DFT results

| Crystal | Space group | System | Functional | Remark | Result |
|---|---|---|---|---|---|
| surface step SiI3OC(CH3)(CHC(CH3)(O))* → acac* + SiI3* on the Co/Si-terminated CoSi2(110) surface | - | acac: acetylacetonate | harmonic transition-state theory on RPBE//rev-vdW-DF2 | a lower path, on which other bonds change too, may exist | log10 of the site-normalized backward rate constant in s⁻¹ at unit coverages, 300 °C -3.4; log10 of the reaction probability per incident gas molecule at 300 °C -14.4 |
| bixbyite O3Y2 | - | interstitial Mn (Mn_i) | r2SCAN with HSE06 band edges | a lower state may be missing; an unsure finite-size correction; such peaks were too low in GaN | photoluminescence peak energy for radiative recombination of a conduction-band electron with the defect in charge state +3 1.92 eV |
| adsorbate-free Ir(111) | - | N atom (bonded to C and W) of intact adsorbed W(NtBu)2(NMe2)2, coverage 0.63 per nm² | r2SCAN ΔSCF on r2SCAN+rVV10 geometries | not checked against measurements; a charge-transfer final state, so the main line may lie higher | core-level N 1s binding-energy shift (relative to N bonded to C and W in gaseous W(NtBu)2(NMe2)2, after adding the adsorbate-free surface's work function) 0.14 eV; final-state (screening) part of the N 1s shift (relative to N bonded to C and W in gaseous W(NtBu)2(NMe2)2, after adding the adsorbate-free surface's work function) -1.98 eV |
| 4H-CSi | - | vanadium incorporated on the Si sublattice, 4H polytype, charge -1, spin 1, on the quasi-cubic site of Si, about C3v symmetry, nucleus: C with 3 Si at 1.85 Å and 1 V at 2.06 Å, 2.06 Å from the atom with the most spin | r2SCAN on HSE06 geometries | in a test radical the isotropic part was over 25% off the all-electron value | A_iso(¹³C) -11.5 MHz; b(¹³C) (where A∥ = a + 2b) 0.59 MHz |
| m-phase Hf0.5Zr0.5O2 (P21/c) containing lanthanum at 6.25% and tantalum at 6.25% of all cations | - | clamped to the polar phase's (001) plane at +2% biaxial strain, in its own lowest orientation, one quasi-random Hf14Zr14La2Ta2O64 cell | r2SCAN+rVV10 | not checked against measurements | relative energy (polar Pca2_1 film = 0) -51.7 meV per formula unit |
| amorphous GeSe | - | reaction Ge-Se + NH3 → Ge-NH2 + H-Se of one molecule with one Ge-Se bond, at one 2.4 Å bond picked as typical, with the attacked Ge bonded to 2 Se and 2 Ge, and the leaving Se to 2 Ge at an angle of 96° to the bond, before the molecule comes | r2SCAN+rVV10 | a learned potential made the glass | q_Bader(attacked Ge) 0.44 e; atoms-in-molecules (AIM) net charge of the leaving selenium -0.52 e |
| nitrided SiO2 on Si0.75Ge0.25(110) strained to Si | - | O atom (bonded to 2 Si at 1.61 to 1.66 Å with an angle of 145°; 3.4 Å from the defect's centre; 0.5 Å into the amorphous SiO2 from the interface) at a Si dangling bond (backed by two Si and one Ge) (charge 0; spin moment 1 μB; 1.0 Å into the Si0.75Ge0.25 from the interface) in a stack | PBEsol ΔSCF on HSE06 geometries | atoms' shifts narrowly missed their lab check; one small model of the interface; the mean of any spin-split line | oxygen 1s binding energy minus its average over the interior of the amorphous SiO2 lacking the defect -0.75 eV |
| amorphous In-Ga oxide (In:Ga = 1:1) | - | O atom (bonded to 2 In and 1 Ga; 3.38 Å from the defect) at an O vacancy with one H 2.5 Å away (charge -1; as H on metal; the missing O was bonded to 3 In; the metals nearest to the vacant site are In at 1.6 Å, In at 1.9 Å, In at 2.2 Å, Ga at 3.2 Å and In at 3.5 Å) | r²SCAN | such values missed their lab check; a learned potential made the glass; metals trap two of the electrons, and in HSE06 such forms are almost never as stable as charge +1 | ¹⁷O C_Q 3.47 MHz; quadrupolar asymmetry parameter ηQ 0.45 |
| bare Cu(111) | - | C atom (bonded to O and Co; one of 2 alike) of intact adsorbed dicobalt hexacarbonyl tert-butylacetylene, coverage 0.67 per nm² | PBEsol ΔSCF on r2SCAN+rVV10 geometries | not checked against measurements; partly dissociated, with a bond stretched by over 18% | core-level C 1s binding-energy shift (relative to C bonded to O and Co in gaseous CCTBA, a mean over 6 such atoms, after adding the adsorbate-free surface's work function) -2.17 eV |
| amorphous InZnO_x (In/Zn = 2/1) | - | O atom (of a hydroxyl; neighbours In at 2.18 Å (which has 5 O), In at 2.22 Å (4 O), In at 2.59 Å (6 O); H at 0.991 Å; 0.99 Å from the defect) at an O vacancy holding two H (charge +2; as one H on metal and a hydroxyl; the missing O was bonded to 4 In; nearest metals In at 1.9 Å, In at 2.4 Å, In at 2.5 Å, In at 2.9 Å and Zn at 3.5 Å) | LAK ΔSCF on r2SCAN geometries | a learned potential made the glass; without the cell's charged background, about 0.2 eV higher per unit of positive charge | O 1s chemical shift in binding energy, referenced to the average of all O sites in the defect-free film 1.59 eV |
| hydroxylated wurtzite ZnO(10-10) with 3.0 terminal OH, 3.0 bridging OH and 3.0 H2O per nm² | - | surface O atom (bonded to H and Zn, and to Hf of the adsorbate; donating an H bond to O; 0.1 Å below the adsorbate-free surface's top heavy atom) beside the adsorbed product of the step O-H* + Hf(NEtMe)4 → O-Hf(NEtMe)3* + HNEtMe, coverage 0.75 per nm² | r2SCAN+rVV10 | the product may have lower forms | length of the O–H bond 0.99 Å; length of the O–Zn bond 1.94 Å; O–Hf(ads) bond length 2.11 Å; d(H···O) of the donated H-bond 1.73 Å |
| quartz (O2Si) | P3_221, trigonal | C–S complex (C_O–S_O), charge +1, spin 1/2, about C1 symmetry, nucleus: O with 2 Si at 1.60 to 1.62 Å, 2.73 Å from the atom with the most spin | HSE06 | - | local p-channel spin population (PAW-sphere projection) 0.013 electrons |